DFT results

Q: What does HSE06 give for Br_Te in free-standing monolayer GaTe?
A: The stable charge state at midgap Fermi level is 1 e, the upper end of the range of stable charges is 1 e and the q_min (stable charge states) is -1 e.

Task: estimate the PBEsol ΔSCF on r2SCAN+rVV10 geometries result for a Si atom (in Cl4Si2; bonded to 2 Cl and Si, and to Si of the surface) of reacted Si2Cl6 (split into Cl4Si2 (on Ni and Si) and 2 × Cl (on Si)) on bare NiSi(010), in the setting Pnma, whose b is the shortest axis (coverage 0.89 per nm²) (remark: not checked against measurements; the thin slab distorts; the surface is metastable, as it has a lower form; other products may be lower).
Answer: chemical shift of the silicon 2p3/2 binding energy relative to Si with 3 Cl and one Si as neighbours in Si2Cl6 vapour after adding the work function of the surface without adsorbate -3.38 eV

Task: estimate the r2SCAN + T-matrix and Boltzmann transport result for a Pb dopant on an Al site (Pb_Al) in α-alumina (charge state +1, free-carrier scattering neglected, defect concentration 1 × 10²⁰ cm⁻³, directionally averaged) (remark: this method missed its lab check on dopants that give free carriers; the defect's scattering is probably a little low; may not be converged in the phonon mesh).
Answer: lattice thermal conductivity at 300 K with a boundary scattering length of 20 nm 10.9 W/m-K, lattice thermal conductivity at 300 K with a boundary scattering length of 100 nm 16.1 W/m-K and lattice thermal conductivity at 300 K with a boundary scattering length of 1000 nm 21.6 W/m-K

Q: What does PBEsol give for silica (SiO2) in P3121, no. 152 (low-quartz structure, uniaxial strain ⊥ (10-10), laterally clamped) (remark: not checked against measurements; the crystal gives way abruptly)?
A: The theoretical strength σ_th without Poisson contraction (uniaxial strain, first Cauchy stress peak) is 49.9 GPa and the engineering tensile strain at peak stress is 36.8 %.

Q: What does HSE06-D3(BJ)//r2SCAN+rVV10 give for the reaction N-H* + Ru(EtCp)2 → N-Ru(EtCp)* + EtCpH (Ru(EtCp)2 = bis(ethylcyclopentadienyl)ruthenium) at a full inhibitor layer of methanesulfonic acid (bound by MeSO3H + NH2* → CH3SO3* + NH3; 3.4 per nm²) on amorphous Si3N4 with surface densities of 4.3 NH2 and 4.3 NH per nm² (simulation cell cross-section 1.16 nm²) (remark: not checked against measurements; its edge-sharing tetrahedra may be unusually reactive; one patch of a glass that a learned potential made; the slab has a lower form)?
A: The reaction energy before product desorption, relative to the separated reactants is 2.76 eV and the reaction energy between isolated reactants and isolated products is 3.10 eV.

Q: What does harmonic transition-state theory on rev-vdW-DF2 give for the reaction Ru(chd)(CO)3* → Ru(cyclo[CH2CHCHCHCHCH])(CO)3* + H* on Ru(0001) precovered with 5.0 O per nm² (1.59 nm² cell, chd: 1,3-cyclohexadiene) (remark: this method missed its lab check on clean surfaces' barriers; the barrier may be too high, as the path starts above the reactants' lowest state; may be too fast, as any rise to the separated fragments isn't counted)?
A: The log10 of the forward rate constant in s⁻¹ at 200 °C is 3.3, the log10 of the forward rate constant in s⁻¹ at 300 °C is 5.2, the log10 of the forward rate constant in s⁻¹ at 400 °C is 6.6 and the log10 of the reactive sticking probability at 300 °C, assuming no blocking by the layer is 0.0.

Task: estimate the LAK ΔSCF on r2SCAN geometries result for amorphous In-Ga-Zn oxide (In:Ga:Zn = 2:2:1) (defect-free, quenched sample 3) (remark: such values missed their lab check; a learned potential made the glass).
Answer: offset of the average oxygen 1s minus indium 3d binding-energy difference from the crystalline In2O3 value -0.01 eV, change in the average O 1s − Ga 2p binding energy difference relative to crystalline β-Ga2O3 -0.40 eV and offset of the average oxygen 1s minus zinc 2p binding-energy difference from the crystalline ZnO value -0.42 eV

Task: estimate the r2SCAN+rVV10 with HSE06 band edges result for S on Se's site in gamma-InSe in R3m (on the 3a site with 3 In neighbours at a mean 2.65 Å, with the pure elements as reservoirs) (remark: not checked against measurements).
Answer: formation energy (E_F = E_g/2) -0.06 eV and most stable charge state with the Fermi level at midgap 0.00 e